## Cr-Cu-Al compound CrCuAl in P4/nmm, (100) face, 8.8 Å film
GGA-PBEsol results
average DOS within approximately ±0.2 eV of the Fermi level: 0.653 states/eV per atom

## tin platinum sulfide Sn2PtS6 in C2/m, isolated sheet, 1 layer
HSE06@PBE results
calculated E_gap: 2.32 eV